Task: estimate the evGW0@r²SCAN result for AgInOS [P21/c].
Answer: calculated VBM–CBM gap 1.3 eV